DFT results

| Formula | Symmetry | Functional | ΔE_f [eV atom⁻¹] |
|---|---|---|---|
| Pd2HfIn | #225 | LDA | -0.73 |